Within r2SCAN meta-GGA, CuS [No. 8] is found to have a signed distance to the hull of all other phases (positive above) of 12 meV per atom, a cohesion energy of 3.71 eV atom⁻¹ and a total DOS at the Fermi energy of 0.28 per eV per atom. When CuS (P63/mmc) is measured, the cohesive energy is 668 kJ/mol, or 3.46 eV per atom (heats of formation).
Within HSE06 hybrid DFT, NaAl₂TaN₄ [No. 166] is found to have a computed E_gap of 1.91 eV.
Within r2SCAN meta-GGA, Ti₃Au₂C₂ [No. 166] is found to have a volumetric mass density of 9.91 g/cm³, a signed distance to the hull of all other phases (positive above) of -10 meV per atom, a cohesion energy of 5.94 eV atom⁻¹ and a total DOS at the Fermi energy of 0.49 per eV per atom.
Within HSE06 hybrid DFT, Ba₂CaPbF₈ [No. 139] is found to have a computed lowest direct bandgap of 6.86 eV.